Computed values

We ran LAK on r²SCAN geometries on a Ga atom (bonded to 4 O; 3.48 Å from the defect) at an O vacancy (charge +2; the missing O was bonded to 1 In and 3 Ga; nearest metals Ga at 1.8 Å, Ga at 2.3 Å, In at 2.8 Å, Ga at 3.2 Å and Ga at 3.5 Å) in amorphous In-Ga oxide (In:Ga = 1:2) (remark: such values missed their lab check; a learned potential made the glass) and found that its nuclear quadrupole coupling constant C_Q of ⁷¹Ga is -12.6 MHz.